Calculated properties

formula  system  method  remark  ¹⁷O quadrupolar coupling constant C_Q [MHz]
amorphous InGaZnO4 quenched at 3 K/ps  O atom (bonded to 1 In, 1 Ga and 1 Zn; 2.87 Å from the defect) at an O vacancy (charge +2; the missing O was bonded to 1 In, 1 Ga and 2 Zn; nearest metals Zn at 2.1 Å, Zn at 2.3 Å, In at 2.5 Å, Zn at 3.0 Å and Ga at 3.1 Å)  LAK on r2SCAN geometries  such values missed their lab check; a learned potential made the glass; includes a lasting rearrangement of the glass  4.47